Simulation summary

Compound, Symmetry, System, Functional, Remark, WF [eV]
rhombohedral AlNZr2(11-20) slab, "R-3m, no. 166", film 8.0 angstroms in thickness, DFT (r2SCAN), -, 3.2
cubic dysprosium monosulfide(110) slab, "Fm-3m, no. 225", film 3.9 angstroms in thickness, BEEF-vdW, not the ground state, 2.8